According to DFT (r2SCAN), beta-SrHN has a static dielectric constant ε<sub>0</sub> of 33.7.
At the DFT (r2SCAN) level, Cs<sub>3</sub>SeO<sub>4</sub>H [P-43m] shows a static dielectric constant ε<sub>0</sub> of 6.6.
According to DFT-PBEsol, CdMgSTe [Pmm2] (-1.5% biaxial strain in the (100) plane) (remark: doubtful) has a static dielectric constant ε<sub>0</sub> of 9.2.
At the DFT-PBEsol level, PdF<sub>4</sub> (palladium fluoride) [Fdd2] (+2.4% biaxial strain in the (001) plane, other dimensions held) (remark: doubtful) shows a static dielectric constant ε<sub>0</sub> of 5.9.
At the DFT-PBEsol level, MgYScHfO6 [R3] (-2.4% biaxial strain in the (0001) plane) shows a static dielectric constant ε<sub>0</sub> of 15.6.
At the DFT-PBEsol level, Ba<sub>3</sub>SrCd<sub>2</sub>S<sub>6</sub> (barium strontium cadmium sulfide) [Cm] shows a static dielectric constant ε<sub>0</sub> of 15.8.
At the DFT-PBEsol level, NaCd<sub>2</sub>GaO<sub>4</sub> (sodium cadmium gallium oxide) [I-42m] (remark: doubtful) shows a static dielectric constant ε<sub>0</sub> of 9.2.
At the DFT-PBEsol level, Na<sub>2</sub>CN<sub>2</sub> [C2/m] shows a static dielectric constant ε<sub>0</sub> of 6.6.
According to DFT-PBEsol, ordered Hg<sub>0.25</sub>Zn<sub>0.75</sub>Se [P-43m] (remark: doubtful: two programs disagree under PBEsol) has a static dielectric constant ε<sub>0</sub> of 13.4.
According to DFT-PBEsol, MgIn<sub>2</sub>Se<sub>4</sub> (magnesium indium selenide) [I-42m] (remark: doubtful) has a static dielectric constant ε<sub>0</sub> of 10.5.
At the r2SCAN+D3(BJ) level, CaBi2ZrO6 [R3] (at 6 GPa) shows a static dielectric constant ε<sub>0</sub> of 35.8.
At the DFT-PBEsol level, Zn2PBr [P-4m2] shows a static dielectric constant ε<sub>0</sub> of 11.4.
According to DFT-PBEsol, ordered AgTe<sub>0.25</sub>S<sub>1.75</sub> [P1] (+1.2% biaxial strain in the (001) plane) (remark: doubtful) has a static dielectric constant ε<sub>0</sub> of 14.0.
At the DFT (r2SCAN) level, Ca2SnO4 [Pbam] (at 9 GPa) shows a static dielectric constant ε<sub>0</sub> of 10.2.
According to DFT-PBEsol, NaAuH<sub>2</sub> (sodium gold hydride) [R-3m] has a static dielectric constant ε<sub>0</sub> of 8.8.
At the DFT (r2SCAN) level, Mg<sub>2</sub>Zn<sub>2</sub>SSe<sub>3</sub> [P3m1] (-2% uniaxial strain along [11-20]) shows a static dielectric constant ε<sub>0</sub> of 8.1.